DFT results

WSiC2 (P3m1)
functional: PBEsol
elastic constant C33: 513.5 GPa
elastic constant C44: 50.85 GPa